Computed values

| Compound | Symmetry | Case | Theory | Result |
|---|---|---|---|---|
| RbZnSb | P-6m2 | - | PET-OMat-S (machine-learned potential) | volume per atom 34.9 Å³ per atom |
| BaAgIn2 | R3m | - | MS0 | formation energy -0.42 eV per atom |
| La2Y2PSbBi2 | P2/m | +1.2% biaxial strain in the (100) plane | DFT-PBEsol | density of states within about 0.2 eV of the Fermi energy 0.177 states/eV per atom; strain energy per atom 2.293 meV atom⁻¹; mean in-plane stress (negative in compression) 1.016 GPa |
| trigonal Mg1 Se1 Te2 Zn2 | P3m1 | - | DFT-HSE06 | computed direct band gap 1.547 eV |
| Cd2SnO4 | Pbam | - | DFT-HSE06 | maximum distance from Cd to its first-shell neighbors 2.463 Å |
| tetragonal Cd2 Mg1 S3 | I-4m2 | uniaxial strain ∥ [001]: +1.5% | DFT (LDA) | volume per atom 23.2 Å³ per atom |
| orthorhombic Au1 In4 | Ccce | - | HISS | volume per atom 24.7 Å³ per atom |
| tetragonal Ge1 Mg1 Ni1 | P4/nmm | in the unit cell of NiAlGe | DFT-PBEsol | density of states within about 0.2 eV of the Fermi energy 0.498 states/eV per atom; Drude plasma energy ħω_p averaged over directions 6.055 eV; ω_p (basal plane) 6.507 eV; bare c-axis plasma frequency ω_p,c 5.029 eV; product of resistivity and electron mean free path, averaged over directions 8.791 10⁻¹⁶ Ω m²; resistivity–mean free path product in the basal plane 7.642 10⁻¹⁶ Ω m² |